- HfSe4Ta (No. 12), atomically thin sheet, layer number N = 1: LDA cleavage energy Ecl 0.35 J m⁻²